Al3InS4Se2 in Cm by r2SCAN+D4 (remark: doubtful: it includes the strain energy of another functional's geometry) → ΔE_mix vs. I41md In2S2Se and I41md Al2S2Se -1.180 meV atom⁻¹